Calculated properties

At the DFT-HSE06 level, a neutral B vacancy (site 4 of 8) in B8PAs6Sb (space group Cm) (32-atom cell, from the pure elements) (remark: doubtful: it includes the strain energy of another functional's geometry) shows a formation energy of 1.9 eV.
According to DFT (LDA), FeNi6Al (space group P4/mmm) has a theoretical band gap of 0.0 eV.
According to DFT-r2SCAN, RhCo3 intermetallic (space group P6_3/mmc) (remark: without LO-TO splitting) has a highest zone-center phonon of 274 cm-1.
At the DFT-r2SCAN level, a neutral missing Cu atom (4-fold site) in La2PdCu3Al4 intermetallic (space group P-4m2) (periodic cell with 40 atoms) shows a mean outward shift of the defect site's first shell of neighbours of -0.475 Å and a largest shift of a host atom of 0.506 Å.